DFT results

Crystal & Symmetry & Case & Functional & Result & lab value \\
\hline
Ti$_{3}$Ta$_{2}$NbMo$_{3}$Al$_{3}$ & Cmm2 & - & optB88-vdW & density of states N(E) averaged over approximately E$_{F}$ ± 0.4 eV 0.566 states/eV per atom & - \\
kotulskite (PdTe) & P63/mmc & +1% biaxial strain in the (0001) plane, other dimensions held & HSE06 & lowest ω$_{opt}$(Γ) (< 0 if imaginary) 69.74 cm-1 & - \\
NiSiO$_{3}$ (nickel metasilicate) & R$\bar{3}$ & on the lattice of NiGeO3 & BLYP & maximum site-projected spin moment 1.568 μB & - \\
AuCu$_{4}$Ag & F$\bar{4}$3m & - & TM & density of states N(E) averaged over approximately E$_{F}$ ± 0.2 eV 0.331 states/eV per atom & - \\
Cs2TlCl3 & Immm & +0.75% biaxial strain in the (001) plane & r2SCAN & lowest ω$_{opt}$(Γ) (< 0 if imaginary) -51.21 cm-1 & - \\
Hf$_{3}$TiBi$_{2}$P$_{2}$ & P3m1 & - & SevenNet-l3i5 (machine-learned potential) & G$_{H}$ 44.25 GPa; E$_{VRH}$ 115.9 GPa; C$_{11}$ 150.0 GPa; C$_{12}$ 70.99 GPa; C$_{13}$ 84.98 GPa; C$_{33}$ 133.5 GPa & - \\
ordered PbSi$_{1.5}$Ge$_{2.5}$ & R3m & - & PET-OMat-S (machine-learned potential) & C$_{44}$ 16.49 GPa; polycrystalline Poisson's ratio ν (Hill average) 0.310; aggregate compressional wave velocity V$_{P}$ 3.759 km/s; v$_{t}$ (polycrystal) 1.973 km/s; elastic Debye temperature θ$_{D}$ 221.5 K & - \\
CaMgAl & Imma & - & HISS & V/N 24.7 A^3/atom & - \\
K$_{2}$Ca$_{2}$AsP & P$\bar{4}$m2 & - & r2SCAN+D3(BJ) & V/N 31.1 A^3/atom & - \\
Ba$_{2}$AgAuO$_{4}$ & C2/m & +2.25% shear strain between [100] and [001] & PBE0+SOC & theoretical E$_{gap}$ 2.80 eV & - \\
CoPdAgIn & Pmmm & - & r2SCAN & ρ 10.01 g cm⁻³; mean nearest-neighbor separation 2.784 Å; a-axis length 3.891 Å; lattice parameter b 3.983 Å; lattice parameter c 4.152 Å; mean distance d$_{avg}$ of the 12 nearest atoms from the Co site 2.835 Å & - \\
RbAsSe$_{3}$ & Immm & - & PBEsol & V/N 30.1 A^3/atom & - \\
CdPbSe$_{2}$ & P4/mmm & - & r2SCAN & ρ 7.539 g cm⁻³; mean nearest-neighbor separation 2.973 Å; average distance from Pb to its 6 nearest neighbors 2.974 Å; average distance from Cd to its 6 nearest neighbors 2.974 Å & - \\
PbCd3Se4 & Cm & - & HSE06 & a-axis length 15.74 Å; lattice parameter b 4.416 Å; lattice parameter c 7.255 Å; ρ 5.978 g cm⁻³; mean nearest-neighbor separation 2.675 Å; lattice parameter β (conventional cell) 108.6 deg & - \\
HfZrTaCu & I4/mmm & - & PBEsol & v$_{t}$ (polycrystal) 1.808 km/s; elastic Debye temperature θ$_{D}$ 230.7 K & - \\
Rh & P63/mmc & -2% biaxial strain in the (0001) plane & r2SCAN & room-temperature resistivity 6.8 μΩ-cm & unstrained Rh (Fm-3m): resistivity 4.33 μΩ cm (polycrystal, 273 K, wrought metal) \\